| compound | symmetry | system | method | result |
|---|---|---|---|---|
| kesterite Cu$_{2}$ZnSnS$_{4}$ | - | - | hybrid DFT (HSE06) | computed energy gap 1.4 eV |
| TiNi$_{4}$Au | F$\bar{4}$3m | at 5 GPa | optB88-vdW | density of states within about 0.2 eV of the Fermi energy 0.655 states/eV per atom |
| TiCoGe | P$\bar{6}$2m | at 2.5 GPa | DFT (PBEsol) | magnetization M 0.0 μ_B/atom |
| SrIrO$_{3}$ | Imma | - | DFT (r2SCAN) | density of states within about 0.2 eV of the Fermi energy 0.744 states/eV per atom |
| PbSrTi$_{2}$O$_{6}$ | P4/mmm | at 2 GPa | optB88-vdW | average electron effective mass 0.62 mₑ |
| BaYMn$_{4}$P$_{4}$ | P4/mmm | at 3 GPa | hybrid DFT (HSE06) | density of states within about 0.2 eV of the Fermi energy 0.280 states/eV per atom; degree of spin polarisation around E$_{F}$ -30.67 %; maximum atom-resolved spin moment 4.129 μ_B |
| Zr$_{2}$Pd$_{2}$InP | I$\bar{4}$2d | - | mBEEF | ΔE$_{f}$ -0.8 eV atom⁻¹ |
| IrCo$_{5}$ | P$\bar{6}$2m | - | DFT (PBEsol) | magnetization M 1.3 μ_B/atom |
| Au$_{4}$Ga$_{3}$Bi$_{3}$ | P3m1 | +1% biaxial strain in the (0001) plane | MS-PBEl | density of states within about 0.2 eV of the Fermi energy 0.387 states/eV per atom |
| Rb$_{3}$NbO$_{4}$ | I$\bar{4}$2m | +1.5% biaxial strain in the (100) plane | GW (G0W0 from PBEsol) | computed lowest direct bandgap 5.046 eV |
| GeI$_{3}$ | R$\bar{3}$ | - | r²SCANh | computed lowest direct bandgap 2.933 eV |
| Au$_{2}$InSn | P4/mmm | - | TM | average volume per atom 20 A^3/atom |